Simulation summary

| Compound | Symmetry | System | Theory | Result |
|---|---|---|---|---|
| NiCu2 | I4/mmm, No. 139 | under uniaxial strain of -0.8% in the [110] direction | MEAM (force field) | E(ε) − E(0) 0.220 meV/atom; σ_uniaxial (tensile > 0) -0.757 GPa |
| Cs3KAu2AsP | Pm, No. 6 | biaxially strained by -1% in the (001) plane | GGA-PBEsol | E(ε) − E(0) 0.364 meV/atom; average of the two in-plane principal stresses (tension taken as positive) -0.177 GPa |
| chalcopyrite AgGaS2 | I-42d, No. 122 | biaxially strained by -4.5% in the (001) plane | MS0 | E(ε) − E(0) 19.33 meV/atom; average of the two in-plane principal stresses (tension taken as positive) -3.566 GPa |
| Ga3P2As | I-4m2, No. 119 | biaxially strained by -2% in the (001) plane | r²SCAN | E(ε) − E(0) 8.147 meV/atom; average of the two in-plane principal stresses (tension taken as positive) -3.065 GPa |
| Mg2ZnO3 | P-6m2 | -1% biaxial strain in the (0001) plane | PET-OMAD-S (machine-learned potential) | E(ε) − E(0) 1.780 meV/atom; average of the two in-plane principal stresses (tension taken as positive) -2.619 GPa |
| ZnS | P3m1, No. 156 | biaxially strained by +1% in the (10-10) plane | r²SCAN+D3(BJ)-ATM | E(ε) − E(0) 1.716 meV/atom; average of the two in-plane principal stresses (tension taken as positive) 1.407 GPa |
| alpha-Zn2V2O7 | - | +3% equibiaxial strain in (001), other strain components zero | GGA-PBEsol | E(ε) − E(0) 11.12 meV/atom; average of the two in-plane principal stresses (tension taken as positive) 4.432 GPa |
| zinc-blende ZnSe | - | under uniaxial strain of +1.5% in the [110] direction | mBEEF | E(ε) − E(0) -0.457 meV/atom; σ_uniaxial (tensile > 0) 1.010 GPa |
| Ru2Ga3 | I4/mmm, No. 139 | under uniaxial strain of +1.5% in the [100] direction | MACE-MPA-0 (machine-learned potential) | E(ε) − E(0) 1.749 meV/atom; σ_uniaxial (tensile > 0) 2.566 GPa |
| HgZn4Se2Te3 | R3m, No. 160 | +2.4% [11-20] uniaxial strain, lateral dimensions fixed | Hartree-Fock | E(ε) − E(0) 4.222 meV/atom; σ_uniaxial (tensile > 0) 1.809 GPa |
| Li3ClI2 | Imm2, No. 44 | biaxially strained by +0.75% in the (001) plane | PET-OMat-S+D3(BJ) (machine-learned potential) | E(ε) − E(0) 0.119 meV/atom; average of the two in-plane principal stresses (tension taken as positive) 0.087 GPa |
| NiB | Cmcm, No. 63 | [100], [010] shear strain component = +2.25% | MACE-MPA-0 (machine-learned potential) | E(ε) − E(0) 1.555 meV/atom; shear stress 2.782 GPa |
| Cs2LiInCl6 | P-3m1, No. 164 | under uniaxial strain of +1.5% in the [1-100] direction | vdW-DF-cx | E(ε) − E(0) 0.566 meV/atom; σ_uniaxial (tensile > 0) 0.424 GPa |
| CdSnS2 | C2/m | -2.4% biaxial strain in the (001) plane | CHGNet 0.3.0 (machine-learned potential) | E(ε) − E(0) 3.084 meV/atom; average of the two in-plane principal stresses (tension taken as positive) -0.873 GPa |
| Li7TaO6 | R3, No. 146 | biaxially strained by -2.4% in the (0001) plane | r²SCAN | E(ε) − E(0) 6.628 meV/atom; average of the two in-plane principal stresses (tension taken as positive) -5.023 GPa |
| Sb2S2Te | R-3m, No. 166 | biaxially strained by +1.5% in the (0001) plane | PBEsol+D3 | E(ε) − E(0) 3.082 meV/atom; average of the two in-plane principal stresses (tension taken as positive) 1.285 GPa |